Calculated properties

| compound | case | theory | Bader charge of the Sb atom in charge state -1 [e] |
|---|---|---|---|
| galena (PbS) | Sb<sub>S</sub> | r2SCAN+rVV10 | -0.77 |